Simulation summary

compound	space group	functional	mixing energy relative to Cs₂CoS₂F and Cs₂CoSe₂F in the P-3m1 structure [meV atom⁻¹]
Cs2CoSeSF	P3m1	PBEsol	2.718